Calculated properties

W2Se3S(0001) (P-6m2), Se termination above W, Se and S, from the bulk band edges by r2SCAN+rVV10 → ionization potential (IP) 5.1 eV
defect chalcopyrite zinc aluminum selenide, point defect Zn_Al, site 2b at 0 0 0.5 by r2SCAN with HSE06 band edges (remark: further charges may be stable) → photoluminescence linewidth at 300 K for recombination of a conduction-band electron with the defect in charge state 0 0.40 eV